DFT results

With TASK, we obtain for AcFO (F-43m, cubic) a computed min. direct gap minus Eg (TASK mGGA) of 0.20 eV.
Calculations on Li2O6SnTe (Pnn2, orthorhombic) with TASK yield a computed min. direct gap minus Eg (TASK mGGA) of 0.00 eV.
Calculations on LiZnPS4 (I-4) with TASK yield a computed min. direct gap minus Eg (TASK mGGA) of 0.40 eV.
Calculations on Ag3Cs3P2 (R-3m, rhombohedral) with TASK yield a computed min. direct gap minus Eg (TASK mGGA) of 0.18 eV.
Calculations on KO3RbSn2 (R-3m, rhombohedral) with TASK yield a computed min. direct gap minus Eg (TASK mGGA) of 0.00 eV.
With TASK, we obtain for Be2S3Zn (Cc, monoclinic) a computed min. direct gap minus Eg (TASK mGGA) of 0.24 eV.
Calculations on GaSiTe (R-3m) with TASK yield a computed min. direct gap minus Eg (TASK mGGA) of 0.41 eV.
With TASK, we obtain for Ba3MgO9Ta2 (P-3m1, trigonal) a computed min. direct gap minus Eg (TASK mGGA) of 0.17 eV.
Calculations on BeO2Zn (I-42d, tetragonal) with TASK yield a computed min. direct gap minus Eg (TASK mGGA) of 0.00 eV.
Calculations on Ag2Cu2TiS4 (I-42m) with TASK yield a computed min. direct gap minus Eg (TASK mGGA) of 0.15 eV.
Calculations on AgBTe2 (I-42d) with TASK yield a computed min. direct gap minus Eg (TASK mGGA) of 0.00 eV.
With TASK, we obtain for AgLaSe2 (P2_1/c, monoclinic) a computed min. direct gap minus Eg (TASK mGGA) of 0.00 eV.
Calculations on BeP4Si2Zn (I-4, tetragonal) with TASK yield a computed min. direct gap minus Eg (TASK mGGA) of 0.03 eV.
With TASK, we obtain for Ca3GaN3 (P6_3/m, hexagonal) a computed min. direct gap minus Eg (TASK mGGA) of 0.22 eV.
With TASK, we obtain for Ag2MgS3SeSi (Cm, monoclinic) a computed min. direct gap minus Eg (TASK mGGA) of 0.09 eV.
Calculations on AgGaS3Zn (I-42d, tetragonal) with TASK yield a computed min. direct gap minus Eg (TASK mGGA) of 0.00 eV.
With TASK, we obtain for orthorhombic Cu2Se4SiZn a computed min. direct gap minus Eg (TASK mGGA) of 0.00 eV.
Calculations on MgO5Sn2 (Cmcm, orthorhombic) with TASK yield a computed min. direct gap minus Eg (TASK mGGA) of 0.14 eV.
With TASK, we obtain for C2Ca (I4/mmm, tetragonal) a computed min. direct gap minus Eg (TASK mGGA) of 1.06 eV.
With TASK, we obtain for As2BaMgSr (Cmc2_1, orthorhombic) a computed min. direct gap minus Eg (TASK mGGA) of 0.16 eV.
Calculations on AlCdCuS3 (C222, orthorhombic) with TASK yield a computed min. direct gap minus Eg (TASK mGGA) of 0.00 eV.
With TASK, we obtain for RbNaZn3O4 (Cm) a computed min. direct gap minus Eg (TASK mGGA) of 0.00 eV.
Calculations on O5SiZn2 (Imm2, orthorhombic) with TASK yield a computed min. direct gap minus Eg (TASK mGGA) of 0.04 eV.
Calculations on Rb2PtC2 (P-3m1) with TASK yield a computed min. direct gap minus Eg (TASK mGGA) of 0.00 eV.
Calculations on GaInSe4Zn (I-4, tetragonal) with TASK yield a computed min. direct gap minus Eg (TASK mGGA) of 0.00 eV.
With TASK, we obtain for Cd2S4Si (I-42m, tetragonal) a computed min. direct gap minus Eg (TASK mGGA) of 0.43 eV.
Calculations on ordered Cd0.5Zn0.5GeP2 (I-4, tetragonal) with TASK yield a computed min. direct gap minus Eg (TASK mGGA) of 0.18 eV.
With TASK, we obtain for ordered Hg0.4Cd0.4Zn0.2Te (C2, monoclinic) a computed min. direct gap minus Eg (TASK mGGA) of 0.00 eV.
With TASK, we obtain for Sr3Ga2O6 (Cmc21) a computed min. direct gap minus Eg (TASK mGGA) of 0.01 eV.
With TASK, we obtain for CdNaO4P (Pnma, orthorhombic) a computed min. direct gap minus Eg (TASK mGGA) of 0.00 eV.
Calculations on Ge4O10Ti (P-1, triclinic) with TASK yield a computed min. direct gap minus Eg (TASK mGGA) of 0.13 eV.
With TASK, we obtain for AsCdK (P4/nmm, tetragonal) a computed min. direct gap minus Eg (TASK mGGA) of 0.02 eV.